Simulation summary

- Ga6Cr2Hf3 (Pmmn): DFT-r2SCAN bulk modulus B0 112 GPa